Relaxed structures from a DFT study of Sn at the Σ5 (001) twist grain boundary in fcc Ir

They can include metastable forms and reference structures, such as a clean host or a free molecule. Learned potentials proposed many of the starting structures, and made any amorphous part.

A periodic cell (Ir139Sn), relaxed in r2SCAN with the first 20 atoms held:
140
Lattice="6.0794 6.0794 0 -6.0794 6.0794 0 -1.2228 -2.4329 27.4378" pbc="T T T"
Ir -0.001 0.001 0.864
Ir -0.001 6.08 0.864
Ir -1.23 2.445 1.172
Ir 1.23 3.635 1.172
Ir -2.444 4.85 1.172
Ir 3.635 4.849 1.172
Ir -3.634 7.31 1.171
Ir 2.445 7.31 1.171
Ir -1.23 8.524 1.172
Ir 1.23 9.714 1.172
Ir -1.815 -0.624 26.271
Ir -0.621 1.839 26.271
Ir -3.026 3.052 26.274
Ir 3.053 3.052 26.274
Ir -5.492 4.243 26.271
Ir 0.587 4.243 26.271
Ir -1.815 5.455 26.271
Ir -0.621 7.919 26.271
Ir -4.259 6.686 26.572
Ir 1.82 6.686 26.572
Ir 0.605 1.81 2.997
Ir -3.039 3.041 3.034
Ir 3.041 3.04 3.034
Ir -0.605 4.269 2.997
Ir -4.267 5.475 2.998
Ir 1.812 5.473 2.999
Ir -1.809 6.686 2.998
Ir 4.269 6.685 2.998
Ir 0.607 7.889 2.997
Ir -0.603 10.348 2.998
Ir 0.001 0 4.936
Ir -1.203 2.434 4.933
Ir 1.205 3.644 4.932
Ir -2.434 4.876 4.933
Ir 3.646 4.875 4.933
Ir 0.001 6.08 4.93
Ir -3.644 7.285 4.933
Ir 2.437 7.284 4.933
Ir -1.203 8.515 4.932
Ir 1.206 9.725 4.933
Ir 0.625 1.822 6.853
Ir -3.038 3.04 6.853
Ir 3.041 3.04 6.854
Ir -0.625 4.26 6.852
Ir -4.256 5.457 6.852
Ir 1.821 5.454 6.851
Ir -1.818 6.705 6.851
Ir 4.259 6.702 6.852
Ir 0.628 7.899 6.851
Ir -0.622 10.337 6.854
Ir 0.002 0 8.773
Ir -1.199 2.433 8.772
Ir 1.211 3.656 8.767
Ir -2.423 4.869 8.768
Ir 3.648 4.879 8.772
Ir 0.002 6.08 8.759
Ir -3.646 7.28 8.773
Ir 2.425 7.29 8.767
Ir -1.208 8.502 8.767
Ir 1.203 9.726 8.772
Ir -1.824 0.614 10.69
Ir 0.616 1.825 10.692
Ir -3.037 3.04 10.675
Ir 3.042 3.039 10.675
Ir -0.611 4.269 10.706
Ir -4.252 5.466 10.69
Ir 1.813 5.468 10.704
Ir -1.81 6.692 10.705
Ir 0.614 7.891 10.705
Ir -0.612 10.334 10.69
Ir 1.214 3.628 12.542
Ir -2.451 4.868 12.542
Ir 2.456 7.291 12.543
Ir -1.207 8.532 12.541
Ir -1.238 2.493 12.561
Ir -4.836 3.587 12.561
Ir 3.588 4.838 12.56
Ir -3.582 7.321 12.563
Sn 0.001 -0.001 12.872
Ir 0.004 6.078 12.858
Ir -3.046 3.04 14.579
Ir 3.035 3.04 14.574
Ir -0.622 1.828 14.934
Ir -5.472 4.251 14.932
Ir 0.591 4.269 14.892
Ir -1.814 5.484 14.89
Ir 4.247 5.467 14.931
Ir -4.258 6.694 14.93
Ir 1.802 6.676 14.888
Ir -0.605 7.889 14.894
Ir -2.448 1.224 16.738
Ir 1.225 2.44 16.736
Ir -1.231 3.657 16.738
Ir -3.646 4.854 16.738
Ir 2.415 4.855 16.744
Ir -2.429 7.303 16.743
Ir 1.223 8.5 16.741
Ir -1.235 9.719 16.733
Ir -0.004 0.001 16.77
Ir -0.004 6.081 16.768
Ir -1.841 -0.604 18.67
Ir -0.61 1.835 18.669
Ir -3.046 3.039 18.667
Ir 3.034 3.039 18.667
Ir -5.479 4.243 18.669
Ir 0.605 4.25 18.669
Ir -1.835 5.47 18.668
Ir -4.249 6.683 18.677
Ir 1.824 6.689 18.675
Ir -0.615 7.909 18.668
Ir -0.003 -0.008 20.596
Ir -2.43 1.224 20.59
Ir -4.874 2.423 20.592
Ir 1.204 2.422 20.59
Ir -1.222 3.654 20.585
Ir -3.652 4.864 20.59
Ir 2.428 4.863 20.591
Ir -0.003 6.072 20.603
Ir -2.431 7.305 20.591
Ir -1.221 9.734 20.583
Ir -1.826 -0.597 22.509
Ir -0.614 1.814 22.51
Ir -3.055 3.042 22.506
Ir 3.024 3.043 22.506
Ir -5.465 4.252 22.509
Ir 0.616 4.252 22.51
Ir -1.826 5.482 22.51
Ir -4.259 6.687 22.514
Ir 1.821 6.688 22.515
Ir -0.615 7.893 22.51
Ir 0.009 0.002 24.449
Ir -2.45 1.214 24.447
Ir -4.864 2.423 24.443
Ir 1.214 2.422 24.444
Ir -1.222 3.645 24.403
Ir -3.651 4.874 24.444
Ir 2.429 4.872 24.442
Ir -2.45 7.295 24.446
Ir -1.221 9.726 24.403
Ir 0.009 6.081 24.45

A periodic cell (Ir139Sn), relaxed in r2SCAN with the first 20 atoms held:
140
Lattice="6.0794 6.0794 0 -6.0794 6.0794 0 -1.2228 -2.4329 27.4378" pbc="T T T"
Ir -0.001 0.001 0.864
Ir -0.001 6.08 0.864
Ir -1.23 2.445 1.172
Ir 1.23 3.635 1.172
Ir -2.444 4.85 1.172
Ir 3.635 4.849 1.172
Ir -3.634 7.31 1.171
Ir 2.445 7.31 1.171
Ir -1.23 8.524 1.172
Ir 1.23 9.714 1.172
Ir -1.815 -0.624 26.271
Ir -0.621 1.839 26.271
Ir -3.026 3.052 26.274
Ir 3.053 3.052 26.274
Ir -5.492 4.243 26.271
Ir 0.587 4.243 26.271
Ir -1.815 5.455 26.271
Ir -0.621 7.919 26.271
Ir -4.259 6.686 26.572
Ir 1.82 6.686 26.572
Ir 0.606 1.81 2.996
Ir -3.039 3.04 3.035
Ir 3.04 3.04 3.036
Ir -0.603 4.27 2.998
Ir -4.267 5.474 2.998
Ir 1.813 5.474 2.998
Ir -1.811 6.686 2.997
Ir 4.27 6.685 2.998
Ir 0.606 7.889 2.997
Ir -0.604 10.347 2.997
Ir 0.001 0.001 4.932
Ir -1.203 2.435 4.932
Ir 1.206 3.645 4.933
Ir -2.433 4.875 4.932
Ir 3.645 4.875 4.933
Ir 0.002 6.08 4.931
Ir -3.643 7.284 4.933
Ir 2.436 7.284 4.932
Ir -1.204 8.515 4.933
Ir 1.206 9.725 4.932
Ir -3.038 3.04 6.847
Ir 4.261 6.702 6.85
Ir 0.625 1.822 6.852
Ir 3.041 3.04 6.852
Ir -0.621 4.259 6.851
Ir -4.258 5.457 6.851
Ir 1.823 5.457 6.852
Ir -1.82 6.702 6.852
Ir 0.624 7.9 6.85
Ir -0.622 10.337 6.852
Ir 0.002 0 8.767
Ir -1.207 2.43 8.773
Ir 1.205 3.644 8.771
Ir -2.428 4.87 8.773
Ir 3.646 4.876 8.771
Ir 0.001 6.079 8.767
Ir -3.643 7.282 8.771
Ir 2.431 7.289 8.773
Ir -1.201 8.514 8.771
Ir 1.211 9.729 8.773
Ir -1.812 0.616 10.697
Ir 0.599 1.809 10.706
Ir -3.038 3.039 10.675
Ir 3.041 3.039 10.673
Ir -0.615 4.267 10.7
Ir -4.265 5.463 10.697
Ir 1.811 5.481 10.705
Ir -1.809 6.678 10.705
Ir 0.618 7.892 10.7
Ir -0.596 10.35 10.706
Ir -1.226 2.443 12.549
Ir -4.847 3.637 12.549
Ir 1.213 3.653 12.508
Ir 3.654 4.867 12.509
Ir -3.65 7.291 12.509
Ir -1.208 8.507 12.508
Ir -2.443 4.85 12.55
Ir 2.449 7.308 12.552
Ir 0.004 -0.003 12.866
Ir 0.005 6.079 12.868
Ir -3.046 3.04 14.586
Sn 3.036 3.04 14.57
Ir -0.594 1.828 14.9
Ir -5.499 4.251 14.899
Ir 0.541 4.281 14.878
Ir -1.832 5.492 14.899
Ir 4.278 5.533 14.878
Ir -4.288 6.628 14.878
Ir 1.82 6.669 14.897
Ir -0.555 7.876 14.881
Ir -2.432 1.224 16.736
Ir -1.233 3.653 16.733
Ir -3.661 4.853 16.736
Ir 1.224 8.505 16.736
Ir -1.219 9.733 16.747
Ir -0.005 0.001 16.767
Ir 1.21 2.424 16.75
Ir 2.418 4.868 16.751
Ir -0.004 6.081 16.769
Ir -2.432 7.289 16.752
Ir -1.844 -0.606 18.668
Ir -0.621 1.827 18.674
Ir -3.046 3.039 18.674
Ir 3.034 3.039 18.662
Ir 0.602 4.242 18.67
Ir -5.468 4.251 18.674
Ir -1.834 5.463 18.674
Ir -4.247 6.685 18.675
Ir 1.823 6.695 18.681
Ir -0.612 7.915 18.67
Ir -0.004 -0.008 20.596
Ir -2.428 1.225 20.591
Ir -4.873 2.419 20.591
Ir 1.204 2.422 20.589
Ir -1.223 3.658 20.584
Ir -3.655 4.862 20.59
Ir 2.426 4.864 20.589
Ir -0.004 6.071 20.596
Ir -2.43 7.304 20.589
Ir -1.222 9.735 20.581
Ir -1.826 -0.598 22.51
Ir -0.615 1.814 22.51
Ir -3.055 3.043 22.508
Ir 3.024 3.043 22.503
Ir -5.465 4.251 22.509
Ir 0.615 4.252 22.509
Ir -1.827 5.483 22.51
Ir -4.259 6.688 22.514
Ir 1.821 6.687 22.514
Ir -0.614 7.893 22.51
Ir -2.449 1.215 24.446
Ir -4.864 2.421 24.445
Ir 1.214 2.423 24.444
Ir -1.221 3.646 24.404
Ir -3.652 4.873 24.443
Ir 2.429 4.874 24.442
Ir -2.451 7.295 24.447
Ir -1.221 9.724 24.403
Ir 0.009 0.001 24.452
Ir 0.009 6.08 24.453

A periodic cell (Ir139Sn), relaxed in r2SCAN with the first 20 atoms held:
140
Lattice="6.0794 6.0794 0 -6.0794 6.0794 0 -1.2228 -2.4329 27.4378" pbc="T T T"
Ir -0.001 0.001 0.864
Ir -0.001 6.08 0.864
Ir -1.23 2.445 1.172
Ir 1.23 3.635 1.172
Ir -2.444 4.85 1.172
Ir 3.635 4.849 1.172
Ir -3.634 7.31 1.171
Ir 2.445 7.31 1.171
Ir -1.23 8.524 1.172
Ir 1.23 9.714 1.172
Ir -1.815 -0.624 26.271
Ir -0.621 1.839 26.271
Ir -3.026 3.052 26.274
Ir 3.053 3.052 26.274
Ir -5.492 4.243 26.271
Ir 0.587 4.243 26.271
Ir -1.815 5.455 26.271
Ir -0.621 7.919 26.271
Ir -4.259 6.686 26.572
Ir 1.82 6.686 26.572
Ir 0.605 1.812 2.997
Ir -3.039 3.044 3.037
Ir 3.04 3.041 3.038
Ir -0.603 4.271 2.999
Ir -4.268 5.475 2.994
Ir 1.811 5.476 2.993
Ir -1.808 6.688 2.999
Ir 4.267 6.689 2.999
Ir 0.607 7.894 2.999
Ir -0.606 10.351 2.999
Ir 0.001 0.005 4.934
Ir -1.204 2.439 4.932
Ir 1.206 3.65 4.933
Ir -2.435 4.882 4.932
Ir 3.646 4.881 4.933
Ir 0.001 6.084 4.937
Ir -3.645 7.29 4.933
Ir 2.436 7.29 4.936
Ir -1.205 8.519 4.934
Ir 1.204 9.729 4.933
Ir -4.259 5.464 6.85
Ir 0.622 1.822 6.856
Ir 3.041 3.048 6.854
Ir -3.04 3.055 6.858
Ir -0.614 4.266 6.854
Ir 1.823 5.463 6.852
Ir -1.82 6.709 6.853
Ir 4.251 6.709 6.855
Ir 0.624 7.906 6.853
Ir -0.622 10.345 6.854
Ir 0.004 0.021 8.767
Ir -1.2 2.441 8.765
Ir 1.195 3.661 8.769
Ir -2.438 4.868 8.757
Ir 3.649 4.879 8.782
Ir -0.005 6.095 8.774
Ir -3.638 7.295 8.773
Ir 2.446 7.289 8.771
Ir -1.203 8.523 8.784
Ir 1.2 9.733 8.774
Ir 3.015 3.053 10.647
Ir -1.823 0.617 10.718
Ir 0.599 1.817 10.705
Ir -3.027 3.063 10.666
Ir -0.597 4.279 10.718
Ir -4.257 5.484 10.705
Ir 1.802 5.483 10.715
Ir -1.811 6.675 10.697
Ir 0.631 7.905 10.681
Ir -0.597 10.393 10.698
Ir -1.23 2.451 12.549
Ir -2.42 4.875 12.547
Ir -3.699 7.299 12.547
Ir 2.433 7.351 12.549
Ir 1.24 3.614 12.551
Ir -4.781 3.679 12.558
Ir 3.584 4.91 12.563
Sn -1.223 8.561 12.625
Ir 0.029 6.023 12.848
Ir -0.027 -0.024 12.861
Ir -3.039 3.03 14.598
Ir 3.007 3.032 14.628
Ir -0.605 1.794 14.893
Ir -5.489 4.249 14.906
Ir 0.584 4.262 14.899
Ir -1.812 5.483 14.898
Ir 4.277 5.471 14.899
Ir -4.284 6.662 14.895
Ir 1.804 6.657 14.882
Ir -0.584 7.861 14.978
Ir -2.435 1.213 16.73
Ir 1.22 2.417 16.73
Ir -1.233 3.633 16.722
Ir -3.648 4.848 16.733
Ir 2.428 4.843 16.732
Ir -2.452 7.291 16.738
Ir 1.246 8.503 16.739
Ir -1.236 9.72 16.735
Ir -0.002 -0.011 16.771
Ir 0.007 6.049 16.784
Ir -1.84 -0.612 18.669
Ir -0.609 1.825 18.665
Ir -3.041 3.028 18.663
Ir 3.033 3.029 18.664
Ir -5.477 4.234 18.666
Ir 0.603 4.233 18.672
Ir -1.84 5.464 18.668
Ir -4.254 6.673 18.679
Ir 1.834 6.675 18.675
Ir -0.61 7.901 18.666
Ir -0.003 -0.015 20.596
Ir -2.43 1.22 20.591
Ir -4.874 2.416 20.588
Ir 1.205 2.414 20.59
Ir -1.219 3.648 20.584
Ir -3.651 4.856 20.588
Ir 2.428 4.856 20.59
Ir -0.002 6.065 20.595
Ir -2.429 7.296 20.587
Ir -1.221 9.727 20.581
Ir -1.826 -0.603 22.508
Ir -0.614 1.809 22.511
Ir -3.054 3.039 22.503
Ir 3.026 3.037 22.502
Ir -5.464 4.247 22.509
Ir 0.617 4.247 22.51
Ir -1.825 5.477 22.509
Ir -4.258 6.682 22.515
Ir 1.821 6.684 22.514
Ir -0.614 7.889 22.509
Ir 0.009 -0.001 24.448
Ir -2.449 1.212 24.446
Ir -4.864 2.42 24.444
Ir 1.215 2.419 24.444
Ir -1.221 3.643 24.403
Ir -3.65 4.871 24.442
Ir 2.428 4.871 24.443
Ir 0.008 6.079 24.448
Ir -2.449 7.293 24.446
Ir -1.221 9.723 24.403

A periodic cell (Ir139Sn), relaxed in r2SCAN with the first 20 atoms held:
140
Lattice="6.0794 6.0794 0 -6.0794 6.0794 0 -1.2228 -2.4329 27.4378" pbc="T T T"
Ir -0.001 0.001 0.864
Ir -0.001 6.08 0.864
Ir -1.23 2.445 1.172
Ir 1.23 3.635 1.172
Ir -2.444 4.85 1.172
Ir 3.635 4.849 1.172
Ir -3.634 7.31 1.171
Ir 2.445 7.31 1.171
Ir -1.23 8.524 1.172
Ir 1.23 9.714 1.172
Ir -1.815 -0.624 26.271
Ir -0.621 1.839 26.271
Ir -3.026 3.052 26.274
Ir 3.053 3.052 26.274
Ir -5.492 4.243 26.271
Ir 0.587 4.243 26.271
Ir -1.815 5.455 26.271
Ir -0.621 7.919 26.271
Ir -4.259 6.686 26.572
Ir 1.82 6.686 26.572
Ir 0.604 1.809 2.991
Ir -3.042 3.039 3.037
Ir 3.038 3.04 3.038
Ir -0.607 4.267 2.997
Ir -4.268 5.473 3
Ir 1.81 5.472 3
Ir -1.812 6.684 2.998
Ir 4.265 6.686 3
Ir 0.603 7.889 2.993
Ir -0.606 10.35 2.998
Ir -0.004 0 4.937
Ir -1.208 2.434 4.936
Ir 1.2 3.645 4.934
Ir -2.438 4.875 4.931
Ir 3.642 4.874 4.933
Ir -0.003 6.078 4.935
Ir -3.648 7.284 4.931
Ir 2.433 7.283 4.932
Ir -1.209 8.513 4.933
Ir 1.2 9.724 4.933
Ir 0.618 7.898 6.848
Ir 0.619 1.822 6.853
Ir -3.054 3.039 6.859
Ir 3.033 3.039 6.854
Ir -0.629 4.249 6.855
Ir -4.264 5.464 6.852
Ir 1.814 5.456 6.853
Ir -1.819 6.699 6.855
Ir 4.254 6.701 6.854
Ir -0.628 10.337 6.853
Ir -0.013 -0.006 8.774
Ir -1.207 2.444 8.772
Ir 1.202 3.648 8.782
Ir -2.441 4.878 8.765
Ir 3.638 4.875 8.784
Ir -0.02 6.083 8.767
Ir -3.66 7.273 8.768
Ir 2.427 7.277 8.774
Ir -1.215 8.519 8.773
Ir 1.214 9.719 8.757
Ir 3.028 3.011 10.647
Ir -1.824 0.629 10.681
Ir 0.598 1.8 10.717
Ir -3.06 3.05 10.665
Ir -0.614 4.256 10.72
Ir -4.277 5.48 10.717
Ir 1.768 5.48 10.694
Ir -1.814 6.677 10.705
Ir 0.599 7.902 10.705
Ir -0.594 10.346 10.697
Ir -1.266 2.427 12.548
Ir -4.872 3.658 12.548
Ir -2.45 4.844 12.549
Ir -1.216 8.455 12.549
Ir 1.172 3.583 12.562
Sn 3.599 4.85 12.624
Ir -3.61 7.317 12.553
Ir 2.406 7.375 12.558
Ir 0.057 0.022 12.847
Ir 0.029 6.045 12.862
Ir -3.034 3.045 14.598
Ir 3.044 3.012 14.63
Ir -0.587 1.81 14.89
Ir -5.487 4.27 14.899
Ir 0.604 4.279 14.902
Ir -1.799 5.483 14.889
Ir -4.27 6.67 14.897
Ir 1.822 6.674 14.901
Ir -0.588 7.881 14.901
Ir 4.294 5.503 14.975
Ir -2.432 1.245 16.74
Ir 1.236 2.433 16.731
Ir -1.223 3.65 16.724
Ir -3.641 4.853 16.726
Ir 2.432 4.851 16.74
Ir -2.425 7.299 16.732
Ir 1.23 8.515 16.732
Ir -1.219 9.714 16.733
Ir 0.029 0.012 16.785
Ir 0.009 6.082 16.772
Ir -1.829 -0.605 18.666
Ir -0.601 1.838 18.667
Ir -3.035 3.044 18.663
Ir 3.045 3.038 18.665
Ir -5.467 4.245 18.668
Ir 0.608 4.245 18.668
Ir -1.832 5.476 18.665
Ir -4.238 6.685 18.678
Ir 1.84 6.686 18.674
Ir -0.6 7.908 18.672
Ir 0.004 -0.006 20.595
Ir -2.424 1.225 20.588
Ir -4.867 2.423 20.589
Ir 1.212 2.424 20.59
Ir -1.217 3.655 20.585
Ir -3.645 4.866 20.591
Ir 2.434 4.863 20.588
Ir 0.004 6.071 20.596
Ir -2.422 7.305 20.59
Ir -1.214 9.735 20.581
Ir -1.821 -0.597 22.508
Ir -0.611 1.814 22.51
Ir -3.05 3.043 22.503
Ir 3.03 3.043 22.502
Ir -5.46 4.253 22.509
Ir 0.62 4.252 22.508
Ir -1.821 5.482 22.511
Ir -4.255 6.689 22.515
Ir 1.825 6.688 22.513
Ir -0.609 7.895 22.51
Ir 0.011 0.002 24.448
Ir -2.447 1.215 24.446
Ir -4.862 2.422 24.444
Ir 1.218 2.422 24.444
Ir -1.219 3.645 24.403
Ir -3.649 4.873 24.443
Ir 2.431 4.874 24.442
Ir 0.011 6.08 24.449
Ir -2.447 7.295 24.446
Ir -1.219 9.726 24.402

A periodic cell (Ir139Sn), relaxed in r2SCAN with the first 20 atoms held:
140
Lattice="6.0794 6.0794 0 -6.0794 6.0794 0 -1.2228 -2.4329 27.4378" pbc="T T T"
Ir -0.001 0.001 0.864
Ir -0.001 6.08 0.864
Ir -1.23 2.445 1.172
Ir 1.23 3.635 1.172
Ir -2.444 4.85 1.172
Ir 3.635 4.849 1.172
Ir -3.634 7.31 1.171
Ir 2.445 7.31 1.171
Ir -1.23 8.524 1.172
Ir 1.23 9.714 1.172
Ir -1.815 -0.624 26.271
Ir -0.621 1.839 26.271
Ir -3.026 3.052 26.274
Ir 3.053 3.052 26.274
Ir -5.492 4.243 26.271
Ir 0.587 4.243 26.271
Ir -1.815 5.455 26.271
Ir -0.621 7.919 26.271
Ir -4.259 6.686 26.572
Ir 1.82 6.686 26.572
Ir 0.606 1.807 2.997
Ir -3.039 3.038 3.037
Ir 3.04 3.037 3.037
Ir -0.605 4.266 2.998
Ir -4.266 5.472 2.999
Ir 1.812 5.471 2.998
Ir -1.81 6.683 2.998
Ir 4.27 6.683 2.998
Ir 0.606 7.887 2.997
Ir -0.604 10.345 2.998
Ir 0.001 -0.004 4.935
Ir -1.204 2.43 4.933
Ir 1.204 3.639 4.933
Ir -2.434 4.87 4.934
Ir 3.646 4.871 4.932
Ir 0 6.074 4.936
Ir -3.643 7.279 4.933
Ir 2.435 7.28 4.931
Ir -1.203 8.508 4.934
Ir 1.205 9.72 4.933
Ir 0.624 1.813 6.853
Ir -3.039 3.032 6.854
Ir 3.042 3.032 6.853
Ir -0.622 4.25 6.854
Ir -4.258 5.45 6.854
Ir 1.822 5.448 6.851
Ir -1.82 6.695 6.854
Ir 4.257 6.694 6.85
Ir 0.624 7.893 6.852
Ir -0.622 10.333 6.851
Ir -0.002 -0.011 8.771
Ir -1.203 2.423 8.773
Ir 1.211 3.634 8.769
Ir -2.433 4.864 8.775
Ir 3.646 4.866 8.775
Ir 0.003 6.069 8.769
Ir -3.646 7.272 8.775
Ir 2.434 7.272 8.77
Ir -1.203 8.507 8.772
Ir 1.202 9.715 8.774
Ir -1.809 0.593 10.715
Ir 0.602 1.805 10.709
Ir -3.048 3.005 10.658
Ir 3.041 3.026 10.672
Ir -0.59 4.255 10.704
Ir -4.288 5.466 10.701
Ir 1.82 5.458 10.708
Ir -1.806 6.679 10.702
Ir 0.606 7.878 10.711
Ir -0.607 10.338 10.714
Ir -1.227 2.444 12.542
Ir 1.241 3.623 12.541
Ir -2.46 4.821 12.462
Ir -3.631 7.289 12.537
Ir 2.455 7.301 12.543
Ir -1.235 8.508 12.538
Ir -4.848 3.618 12.555
Ir 3.637 4.834 12.551
Ir -0.001 -0.012 12.844
Ir 0.03 6.069 12.819
Ir -3.069 2.984 14.597
Ir 3.068 3.019 14.58
Sn -1.821 5.522 14.815
Ir -0.626 1.834 14.896
Ir -5.472 4.31 14.893
Ir 0.657 4.258 14.893
Ir 4.27 5.49 14.891
Ir -4.343 6.719 14.88
Ir 1.794 6.655 14.885
Ir -0.551 7.95 14.882
Ir -2.446 1.235 16.724
Ir 1.214 2.442 16.737
Ir -1.231 3.64 16.74
Ir 2.433 4.859 16.738
Ir -2.447 7.349 16.746
Ir 1.236 8.521 16.725
Ir -1.221 9.737 16.719
Ir -0.015 0.025 16.779
Ir -3.678 4.868 16.763
Ir 0.023 6.093 16.795
Ir -1.843 -0.596 18.675
Ir -0.606 1.826 18.685
Ir -3.04 3.053 18.66
Ir 3.03 3.061 18.668
Ir -5.489 4.25 18.67
Ir 0.595 4.257 18.67
Ir -1.84 5.484 18.657
Ir -4.244 6.692 18.675
Ir 1.84 6.7 18.679
Ir -0.613 7.917 18.658
Ir -0.003 0.007 20.591
Ir -2.439 1.232 20.589
Ir -4.877 2.428 20.59
Ir 1.207 2.431 20.594
Ir -1.222 3.661 20.581
Ir -3.65 4.869 20.588
Ir 2.429 4.864 20.587
Ir -0.004 6.08 20.596
Ir -2.43 7.313 20.589
Ir -1.213 9.741 20.579
Ir -1.826 -0.593 22.511
Ir -0.614 1.82 22.51
Ir -3.055 3.047 22.502
Ir 3.025 3.047 22.504
Ir -5.464 4.258 22.506
Ir 0.616 4.258 22.51
Ir -1.825 5.486 22.509
Ir -4.258 6.69 22.515
Ir 1.82 6.692 22.515
Ir -0.615 7.899 22.509
Ir 0.009 0.005 24.448
Ir -2.45 1.216 24.445
Ir -4.864 2.425 24.448
Ir 1.216 2.424 24.449
Ir -1.223 3.647 24.403
Ir -3.652 4.876 24.441
Ir 2.429 4.876 24.443
Ir 0.008 6.082 24.447
Ir -2.447 7.297 24.444
Ir -1.219 9.728 24.403

A periodic cell (Ir139Sn), relaxed in r2SCAN with the first 20 atoms held:
140
Lattice="6.0794 6.0794 0 -6.0794 6.0794 0 -1.2228 -2.4329 27.4378" pbc="T T T"
Ir -0.001 0.001 0.864
Ir -0.001 6.08 0.864
Ir -1.23 2.445 1.172
Ir 1.23 3.635 1.172
Ir -2.444 4.85 1.172
Ir 3.635 4.849 1.172
Ir -3.634 7.31 1.171
Ir 2.445 7.31 1.171
Ir -1.23 8.524 1.172
Ir 1.23 9.714 1.172
Ir -1.815 -0.624 26.271
Ir -0.621 1.839 26.271
Ir -3.026 3.052 26.274
Ir 3.053 3.052 26.274
Ir -5.492 4.243 26.271
Ir 0.587 4.243 26.271
Ir -1.815 5.455 26.271
Ir -0.621 7.919 26.271
Ir -4.259 6.686 26.572
Ir 1.82 6.686 26.572
Ir 0.608 1.808 2.997
Ir -3.036 3.04 3.037
Ir 3.042 3.04 3.038
Ir -0.601 4.269 2.994
Ir -4.262 5.473 3.001
Ir 1.814 5.474 2.999
Ir -1.807 6.687 3
Ir 4.271 6.685 2.999
Ir 0.61 7.892 2.997
Ir -0.602 10.349 2.992
Ir 0.006 0 4.936
Ir -1.197 2.434 4.933
Ir 1.212 3.645 4.933
Ir -2.43 4.876 4.932
Ir 3.651 4.874 4.932
Ir 0.005 6.08 4.935
Ir -3.639 7.285 4.933
Ir 2.441 7.284 4.931
Ir -1.197 8.514 4.934
Ir 1.211 9.725 4.936
Ir -0.614 4.26 6.849
Ir 0.631 1.821 6.853
Ir -3.022 3.04 6.859
Ir 3.05 3.04 6.853
Ir -4.251 5.457 6.854
Ir 1.823 5.458 6.856
Ir -1.811 6.702 6.852
Ir 4.267 6.694 6.853
Ir 0.632 7.908 6.854
Ir -0.616 10.336 6.853
Ir 0.017 0.005 8.774
Ir -1.21 2.438 8.757
Ir 1.218 3.637 8.773
Ir -2.424 4.88 8.774
Ir 3.663 4.884 8.768
Ir 0.023 6.074 8.767
Ir -3.635 7.282 8.784
Ir 2.443 7.279 8.765
Ir -1.198 8.509 8.782
Ir 1.211 9.714 8.772
Ir 3.057 3.066 10.648
Ir -1.799 0.598 10.717
Ir 0.599 1.812 10.698
Ir -3.013 3.026 10.664
Ir -0.594 4.257 10.705
Ir -4.252 5.449 10.681
Ir 1.817 5.48 10.704
Ir -1.764 6.677 10.695
Ir 0.619 7.902 10.72
Ir -0.594 10.359 10.716
Ir -1.2 2.42 12.547
Ir -4.806 3.652 12.547
Ir 1.222 3.703 12.547
Ir -2.4 4.78 12.558
Ir 3.614 4.839 12.552
Sn -3.592 7.305 12.627
Ir 2.457 7.312 12.551
Ir -1.164 8.575 12.563
Ir -0.05 -0.028 12.844
Ir -0.016 6.108 12.862
Ir -3.058 3.033 14.598
Ir 3.025 3.068 14.629
Ir -0.607 1.807 14.9
Ir -5.509 4.267 14.886
Ir 0.574 4.276 14.898
Ir -1.835 5.484 14.902
Ir 4.257 5.49 14.898
Ir 1.786 6.677 14.887
Ir -0.62 7.877 14.904
Ir -4.307 6.656 14.972
Ir -2.453 1.225 16.727
Ir 1.209 2.443 16.736
Ir -1.24 3.641 16.728
Ir -3.663 4.832 16.74
Ir 2.41 4.858 16.733
Ir -2.447 7.305 16.739
Ir 1.213 8.507 16.727
Ir -1.246 9.724 16.726
Ir -0.038 -0.009 16.784
Ir -0.019 6.078 16.772
Ir -1.853 -0.607 18.671
Ir -0.623 1.832 18.668
Ir -3.058 3.034 18.662
Ir 3.022 3.039 18.664
Ir -5.489 4.239 18.666
Ir 0.59 4.249 18.672
Ir -1.852 5.472 18.667
Ir -4.262 6.683 18.673
Ir 1.819 6.682 18.672
Ir -0.618 7.913 18.667
Ir -0.011 -0.01 20.594
Ir -2.438 1.221 20.591
Ir -4.88 2.422 20.591
Ir 1.196 2.421 20.587
Ir -1.23 3.653 20.581
Ir -3.66 4.863 20.588
Ir 2.418 4.862 20.59
Ir -0.013 6.072 20.595
Ir -2.438 7.303 20.587
Ir -1.23 9.733 20.582
Ir -1.831 -0.599 22.51
Ir -0.621 1.813 22.51
Ir -3.06 3.042 22.503
Ir 3.019 3.042 22.502
Ir 0.608 4.25 22.509
Ir -5.469 4.251 22.509
Ir -1.832 5.482 22.508
Ir -4.264 6.687 22.512
Ir 1.815 6.687 22.514
Ir -0.62 7.893 22.508
Ir 0.006 0.001 24.448
Ir -2.453 1.214 24.446
Ir -4.868 2.422 24.444
Ir 1.212 2.421 24.443
Ir -1.224 3.645 24.403
Ir -3.653 4.873 24.443
Ir 2.425 4.873 24.442
Ir 0.005 6.08 24.448
Ir -2.453 7.294 24.446
Ir -1.224 9.725 24.403
